According to PBEsol, InAl3N4 (P3m1) (at 5 GPa) (remark: without LO-TO splitting) has a highest zone-center phonon of 832 cm-1.
According to PBE, Ga2AlScN4 (R3m) (-0.8% isotropic strain within the (0001) plane) (remark: without LO-TO splitting) has a highest zone-center phonon of 700 cm-1.
At the PBEsol level, γ-ZrH (remark: without LO-TO splitting) shows a highest zone-center phonon of 1350 cm-1.
According to PBE, CuNaI2 (P4/mmm) (remark: without LO-TO splitting) has a highest zone-center phonon of 176 cm-1.